Compound & Space group & System & Functional & Result & experiment \\
\hline
Li10Sc3TeI17 & I-4c2 & - & r²SCAN & theoretical density 4.20 g/cm^3; formation energy with respect to competing phases 35 meV/atom; cohesive energy of the solid 3.04 eV atom⁻¹ & - \\
SrMgH4 & Cmc21 & - & r²SCAN & theoretical density 2.60 g/cm^3; formation energy with respect to competing phases -6 meV/atom; cohesive energy of the solid 2.63 eV atom⁻¹ & - \\
OsOCl₂ & Immm & - & r²SCAN & theoretical density 5.95 g/cm^3; formation energy with respect to competing phases -66 meV/atom; cohesive energy of the solid 4.24 eV atom⁻¹ & - \\
NiSc₃C₄ & Immm & - & r2SCAN+rVV10 & theoretical density 4.55 g/cm^3; formation energy with respect to competing phases -17 meV/atom; cohesive energy of the solid 6.62 eV atom⁻¹; electronic density of states at the Fermi level N(E_F) 0.21 per eV per atom & - \\
Hf2TiSb & I-4 & no spin & r²SCAN & theoretical density 10.41 g/cm^3; cohesive energy of the solid 5.42 eV atom⁻¹; electronic density of states at the Fermi level N(E_F) 0.617 per eV per atom & - \\
Tc₆Mo₅Zr & P4/mmm & - & r²SCAN & theoretical density 10.42 g/cm^3; cohesive energy of the solid 5.98 eV atom⁻¹; electronic density of states at the Fermi level N(E_F) 0.852 per eV per atom & - \\
GaYbH & Cmcm & - & r²SCAN & theoretical density 8.48 g/cm^3; formation energy with respect to competing phases 58 meV/atom; cohesive energy of the solid 3.03 eV atom⁻¹; electronic density of states at the Fermi level N(E_F) 0.60 per eV per atom & - \\
ThSe2 & Amm2 & - & rev-vdW-DF2 & theoretical density 8.52 g/cm^3; formation energy with respect to competing phases -65 meV/atom & ThSe2 (PbCl2 type, Pnma): density 8.5 g/cm³ (X-ray density, X-ray diffraction) \\
K2TlCl3 & C2/m & - & r2SCAN+rVV10 & theoretical density 4.07 g/cm^3; formation energy with respect to competing phases 21 meV/atom; cohesive energy of the solid 3.26 eV atom⁻¹ & - \\
TaBiO₂F₄ & I4̄m2 & - & r²SCAN & theoretical density 7.53 g/cm^3; cohesive energy of the solid 5.26 eV atom⁻¹ & - \\
Rh₄Zr₃ & R3̄ & - & r²SCAN & theoretical density 9.55 g/cm^3; formation energy with respect to competing phases -8 meV/atom; cohesive energy of the solid 6.42 eV atom⁻¹; electronic density of states at the Fermi level N(E_F) 0.61 per eV per atom & - \\
IrS2 & Pa-3 & - & r²SCAN & theoretical density 9.10 g/cm^3; formation energy with respect to competing phases 117 meV/atom; cohesive energy of the solid 4.75 eV atom⁻¹; electronic density of states at the Fermi level N(E_F) 0.45 per eV per atom & IrS2 (Pnma): cohesive energy 4.77 eV per atom; IrS2 (orthorhombic, Pnma): density 8.43 g/cm³ \\
ZrNa₂S₃ & C2/m & - & r²SCAN & theoretical density 3.07 g/cm^3; formation energy with respect to competing phases -65 meV/atom; cohesive energy of the solid 4.50 eV atom⁻¹ & - \\
Li2CeBr2Cl4 & C2/m & - & r2SCAN+rVV10 & theoretical density 3.28 g/cm^3; formation energy with respect to competing phases 39 meV/atom; cohesive energy of the solid 3.80 eV atom⁻¹ & - \\
BiF3 & Imm2 & - & vdW-DF-cx & theoretical density 7.64 g/cm^3 & BiF3 (phase not stated): density 8.25 g/cm³ (293 K) \\
lizardite (Mg₃Si₂O₉H₄) & P31m & - & r2SCAN+rVV10 & theoretical density 2.62 g/cm^3; formation energy with respect to competing phases -6 meV/atom; cohesive energy of the solid 5.24 eV atom⁻¹ & density 2.55 g/cm³ (lizardite) \\
WO2Br2 & Cc & - & r2SCAN+rVV10 & theoretical density 5.63 g/cm^3; formation energy with respect to competing phases -28 meV/atom; cohesive energy of the solid 4.97 eV atom⁻¹ & - \\
NaSiO & P-3m1 & - & r²SCAN & theoretical density 2.41 g/cm^3; formation energy with respect to competing phases 203 meV/atom; cohesive energy of the solid 4.38 eV atom⁻¹; electronic density of states at the Fermi level N(E_F) 0.07 per eV per atom & - \\
CuH & P63mc & - & r²SCAN & theoretical density 6.83 g/cm^3; formation energy with respect to competing phases 109 meV/atom; cohesive energy of the solid 3.00 eV atom⁻¹ & density 6.38 g/cm³ (298 K) \\
Th₂O₂SeS & P4mm & - & r²SCAN & theoretical density 9.04 g/cm^3; formation energy with respect to competing phases 10 meV/atom; cohesive energy of the solid 7.10 eV atom⁻¹ & - \\
Pd₂LuLi₂ & I4/mmm & - & r²SCAN & theoretical density 7.90 g/cm^3; cohesive energy of the solid 3.74 eV atom⁻¹; electronic density of states at the Fermi level N(E_F) 0.386 per eV per atom & - \\
Rb2Cd3SnAs4 & Cm & - & r2SCAN+rVV10 & theoretical density 5.34 g/cm^3; formation energy with respect to competing phases -7 meV/atom; cohesive energy of the solid 2.55 eV atom⁻¹; electronic density of states at the Fermi level N(E_F) 0.08 per eV per atom & - \\
AlCoTh & C2/m & - & r²SCAN & theoretical density 9.01 g/cm^3; cohesive energy of the solid 5.18 eV atom⁻¹; electronic density of states at the Fermi level N(E_F) 0.43 per eV per atom & - \\
Be₂KF₅ & P321 & - & r2SCAN+rVV10 & theoretical density 2.53 g/cm^3; formation energy with respect to competing phases 5 meV/atom; cohesive energy of the solid 5.09 eV atom⁻¹ & - \\